DFT results

According to r²SCAN+rVV10, antipolar Pbca-Hf0.25Zr0.75O2 with 6.25% of the host cations replaced by titanium (stress-free, one quasi-random Zr23Hf7Ti2O64 cell) has an effective coordination number around Ti of 6.4, an average bond length of Ti of 2.043 Å, an effective coordination number around Zr of 6.8, an average bond length of Zr of 2.146 Å, an effective coordination number around Hf of 6.9 and an average bond length of Hf of 2.135 Å.